| compound | space group | method | states at the Fermi level [per eV per atom] |
|---|---|---|---|
| SnGa5 | Cmmm, No. 65 | r2SCAN meta-GGA | 0.35 |
| Zr3PdN | Cmcm | r2SCAN meta-GGA | 0.51 |
| Pd12Fe3Mn | P4/mmm, No. 123 | r2SCAN meta-GGA | 0.58 |
| Rh5Ti4Hf | P4/mmm, No. 123 | r2SCAN meta-GGA | 1.09 |
| PtNbTe5 | Cmcm, No. 63 | r2SCAN+rVV10 | 0.21 |
| AuPt2Y5 | I4/mcm, No. 140 | r2SCAN meta-GGA | 0.86 |
| Pd5NiFe6 | Immm, No. 71 | r2SCAN meta-GGA | 0.59 |
| Y4GeBi2 | I-42d, No. 122 | r2SCAN+rVV10 | 0.35 |